Simulation summary

B1 PbTe, Te_Pb[0] defect, 32 atoms/cell by DFT (LDA) -> calculated energy gap between occupied and unoccupied states 0.000 eV
AuPb2Sn2 in Aea2 by PET-MAD-S 1.6 (machine-learned potential) -> lowest Γ-point phonon frequency excluding acoustic modes (imaginary reported as negative) 28.40 cm⁻¹
tetragonal BaAl4 in I4/mmm, Si_Al defect (5-fold site), sublattice concentration 1/20 by DFT-r2SCAN -> substitution energy E_sub 0.01 eV
tetragonal PtPd2NiSi2 in P-4m2, Au_Pt defect, sublattice concentration 1/4 by PET-OMat-S (machine-learned potential) -> substitution energy E_sub 1.35 eV